Q: What does r²SCAN+rVV10 give for the reaction Sn-O-H* + SiCl4 → Sn-O-SiCl3* + HCl (next cycle's ligand exchange; following O-H* + SnCl4 → O-SnCl3* + HCl and then O-SnCl3* + H2O → O-SnCl2(OH)* + HCl and then O-SnCl2(OH)* + H2O → O-SnCl(OH)2* + HCl and then O-SnCl(OH)2* + H2O → O-Sn(OH)3* + HCl; the grafted Sn is bonded to one O and one OH of the surface) on OH-terminated α-cristobalite SiO2(101) with 4.9 OH nm⁻² as single silanols (cell area 1.63 nm²) (remark: not checked against measurements; the starting surface has a lower form)?
A: The pre-reaction adsorption energy (negative = energetically favorable) is -0.53 eV, the net energy change from isolated reactants to isolated products is -0.60 eV, the energy of the separated products relative to the separated reactants for the best site identified is -0.66 eV, the net energy change for adsorption plus surface reaction, starting from separated reactants and excluding product desorption is -0.91 eV and the energy cost of releasing the product molecule from the surface into the gas phase is 0.30 eV.

Task: estimate the rev-vdW-DF2//r²SCAN+rVV10 result for the reaction Ti(NMe2)4 → Ti(NMe2)3* + NMe2* (dissociative adsorption) on bare monoclinic-phase ZrO2(-111) (cell area 1.33 nm²) (remark: not checked against measurements).
Answer: pre-reaction adsorption energy (negative = energetically favorable) -2.51 eV, reaction energy relative to the separated reactants -1.86 eV and ΔE_rxn relative to the separated reactants, best site found -3.12 eV